{"compound": "TiSn3S8", "space_group": "#166", "method": "MACE-MPA-0 (machine-learned potential)", "modulus of rigidity (Hill average) [GPa]": 26.60, "Young's modulus (Voigt–Reuss–Hill average) [GPa]": 67.39, "elastic stiffness constant C11 [GPa]": 91.14, "elastic stiffness constant C12 [GPa]": 30.48, "elastic stiffness constant C13 [GPa]": 25.71, "elastic stiffness constant C33 [GPa]": 88.07}
{"compound": "As2Sb2S3Te2Se", "system": "sheet", "method": "GGA-PBEsol", "directionally averaged hole effective mass (harmonic mean) [mₑ]": 0.264}
{"compound": "ordered Ge0.75Si0.25O2", "space_group": "#65", "system": "+1.5% biaxial strain in (001), no Poisson relaxation", "method": "TASK", "effective mass of electrons [mₑ]": 0.32}
{"compound": "NaYC2O6", "space_group": "#5", "system": "uniaxially strained by -1.6% along [100]", "method": "GGA-PBE", "lattice parameter along the a axis [angstrom]": 6.885, "length of lattice vector b [angstrom]": 5.106, "lattice constant c [angstrom]": 7.531, "ρ_calc [g/cm³]": 3.111, "nearest-neighbor distance averaged over all atoms [angstrom]": 1.505, "d_min(Na–first shell) [angstrom]": 2.396}
{"compound": "SnMoS2Se2", "space_group": "#160", "method": "rev-vdW-DF2", "DOS within ~0.2 eV of EF [states/eV per atom]": 0.277}
{"compound": "TaWS4", "space_group": "#187", "method": "optB88-vdW", "ΔHf [eV/atom]": -1.19}
{"compound": "β-MgH2", "space_group": "#205", "method": "r²SCAN", "calculated band gap [eV]": 3.21}
{"compound": "ordered ZnS0.5Se0.5", "space_group": "#156", "method": "B3LYP", "calculated band gap [eV]": 3.05}
{"compound": "Fe7CoMnNi5", "space_group": "#99", "method": "GGA-PBEsol", "remark": "doubtful", "DOS within ~0.4 eV of EF [states/eV per atom]": 1.021, "spin polarization around the Fermi energy [%]": -12.43, "largest single-site spin moment (m_max) [μB]": 2.501}
{"compound": "NbPF", "space_group": "#65", "method": "PET-MAD-S 1.6 (machine-learned potential)", "average volume per atom [Å³/atom]": 16.3}
{"compound": "SnWS2Se2", "space_group": "#156", "method": "LDA", "remark": "doubtful: it includes the strain energy of another functional's geometry", "ΔHf [eV/atom]": -0.35}
{"compound": "Fe2Ni3Zn", "space_group": "#123", "method": "LDA", "magnetic moment per atom [μB/atom]": 0.00}
{"compound": "ordered W0.5Mo0.5O3", "space_group": "#25", "system": "+2% biaxial strain in (010), no Poisson relaxation", "method": "PET-OMat-S (machine-learned potential)", "E_strained − E_unstrained [meV/atom]": 13.08, "avg. in-plane stress (+ = tension) [GPa]": 6.819}
{"compound": "CuO", "space_group": "#129", "method": "LDA", "DOS within ~0.4 eV of EF [states/eV per atom]": 0.485, "largest normal-mode wavenumber at the simulation cell's Brillouin-zone center [cm⁻¹]": 611.2}
{"compound": "VNiSi", "space_group": "F-43m", "method": "GGA-PBEsol", "bulk modulus B [GPa]": 184}
{"compound": "Nb2S2SeTe", "space_group": "#156", "system": "ordering with P3m1 symmetry, 31% of pairs unlike", "method": "GGA-PBEsol", "calculated band gap [eV]": 0.00}
{"compound": "Hf3SnO8", "space_group": "#221", "method": "r2SCAN+rVV10", "calculated minimum direct band gap [eV]": 1.147}
{"compound": "ZrGeO4", "space_group": "#51", "method": "GGA-PBEsol", "calculated minimum direct band gap [eV]": 2.642}
{"compound": "TaMoN2", "space_group": "#187", "method": "CHGNet 0.3.0 (machine-learned potential)", "average volume per atom [Å³/atom]": 10.6}
{"compound": "Sn2Pt2S7Se", "space_group": "#8", "system": "uniaxially strained by +3% along [100]", "method": "optB88-vdW", "directionally averaged hole effective mass (harmonic mean) [mₑ]": 1.010}
{"compound": "BaSnPCl", "space_group": "#160", "method": "GGA-PBEsol", "calculated minimum direct band gap [eV]": 1.103}
{"compound": "InBSb2", "space_group": "#8", "method": "PBEsol+SOC", "remark": "doubtful", "mean Fermi speed [10⁵ m/s]": 6.435}
{"compound": "yavapaiite-type BaMoP2O8", "method": "LDA", "magnetic moment per atom [μB/atom]": 0.17}
{"compound": "In3Al2GaS6", "system": "sheet", "method": "GGA-PBEsol", "remark": "doubtful", "directionally averaged hole effective mass (harmonic mean) [mₑ]": 0.382}
{"compound": "BiSbSe2I2", "space_group": "#31", "method": "PET-OMat-S+D3(BJ) (machine-learned potential)", "remark": "without LO-TO splitting", "highest optical phonon frequency at Γ [cm⁻¹]": 205}
{"compound": "AuLi7O4", "space_group": "#166", "system": "under 8 GPa pressure", "method": "GGA-PBE", "lattice parameter along the a axis [angstrom]": 5.850, "lattice constant c [angstrom]": 13.84, "ρ_calc [g/cm³]": 3.760, "nearest-neighbor distance averaged over all atoms [angstrom]": 1.760, "d_min(Au–first shell) [angstrom]": 2.014, "longest Au bond length in the first coordination shell [angstrom]": 2.014}
{"compound": "CsPbCl2Br", "space_group": "#123", "system": "uniaxially strained by -3% along [100]", "method": "GGA-PBEsol", "lattice constant c [angstrom]": 5.922, "ρ_calc [g/cm³]": 4.478, "nearest-neighbor distance averaged over all atoms [angstrom]": 3.030, "d_min(Br–first shell) [angstrom]": 2.961, "longest Br bond length in the first coordination shell [angstrom]": 2.961, "avg. transverse strain εT [%]": 0.387}
{"compound": "KRbInCuCl6", "space_group": "#216", "method": "r2SCANh", "calculated minimum direct band gap [eV]": 0.899}
{"compound": "PbMg5S3Se3", "space_group": "#8", "method": "SevenNet-0 (machine-learned potential)", "average volume per atom [Å³/atom]": 26.8}
{"compound": "h-BN", "system": "uniaxially strained by +1% along [11-20]", "method": "LDA", "E_strained − E_unstrained [meV/atom]": 2.296, "stress along the uniaxial loading direction (positive for tension) [GPa]": 8.369}
{"compound": "WTeO6", "space_group": "P4/mmm", "method": "PET-OMat-S (machine-learned potential)", "elastic stiffness constant C44 [GPa]": 76.52}
{"compound": "chalcopyrite ZnSnP2", "system": "+3% [001] uniaxial strain, lateral dimensions fixed", "measured": "unstrained ZnSnP2 (I-42d): band gap = 1.66 eV", "method": "GGA-PBEsol", "calculated minimum direct band gap [eV]": 0.598}